DFT results

gaseous W(CO)(N2) (name: carbonyl(dinitrogen)tungsten) was studied in ωB97M-V//ωB97X-D3(BJ) (remark: the singlet is spin-contaminated, so the true gap may differ much; a ground state's spin is unsure), where its electronic energy of the singlet relative to the quintet equals 0.38 eV.

Within PBE0-D3(BJ)//ωB97X-D3(BJ), gaseous MoCl3(PMe3)⁻ (quintet, anion of: trichloro(trimethylphosphine)molybdenum) is found to have an electronic energy of the singlet relative to the quintet of 0.61 eV and an electronic energy of the triplet relative to the quintet of 0.66 eV.

gaseous Mo(OH)2 (name: dihydroxomolybdenum) was studied in ωB97M-V//ωB97X-D3(BJ) (remark: the singlet is spin-contaminated, so the true gap may differ much), where its electronic energy of the singlet relative to the quintet equals 0.68 eV.

Within ωB97M-V//ωB97X-D3(BJ), gaseous RuMeCl (name: chloro(methyl)ruthenium) (remark: the singlet is spin-contaminated, so the true gap may differ much; a ground state's spin is unsure) is found to have an electronic energy of the singlet relative to the quintet of 0.43 eV.

gaseous Ru(NMe2)⁺ (quintet, cation of: (dimethylamido)ruthenium) was studied in PBE0-D3(BJ)//ωB97X-D3(BJ) (remark: the singlet is spin-contaminated, so the true gap may differ much; a ground state's spin is unsure), where its electronic energy of the singlet relative to the quintet equals 0.26 eV.

gaseous RuH2F⁺ (quintet, rearranged, cation of: fluorodihydridoruthenium) was studied in B2GP-PLYP-D3(BJ)//ωB97X-D3(BJ) (remark: the singlet is spin-contaminated, so the true gap may differ much), where its electronic energy of the singlet relative to the quintet equals 0.78 eV.

Within r²SCAN-D4//ωB97X-D3(BJ), gaseous NbBr2⁻ (quintet, anion of: niobium dibromide) (remark: the singlet is spin-contaminated, so the true gap may differ much; a ground state's spin is unsure) is found to have an electronic energy of the singlet relative to the quintet of 0.60 eV.

gaseous RuH2Cl⁺ (quintet, rearranged, cation of: chlorodihydridoruthenium) was studied in ωB97M-V//ωB97X-D3(BJ) (remark: the singlet is spin-contaminated, so the true gap may differ much; a ground state's spin is unsure), where its electronic energy of the singlet relative to the quintet equals 0.47 eV.

gaseous IrS⁺ (quintet, cation of: iridium monosulfide) was studied in PBE0-D3(BJ)//ωB97X-D3(BJ) (remark: the singlet is spin-contaminated, so the true gap may differ much), where its electronic energy of the singlet relative to the quintet equals 0.48 eV.

gaseous IrFCl⁺ (quintet, cation of: chlorofluoroiridium) was studied in ωB97M-V//ωB97X-D3(BJ) (remark: the singlet is spin-contaminated, so the true gap may differ much), where its electronic energy of the singlet relative to the quintet equals 0.47 eV.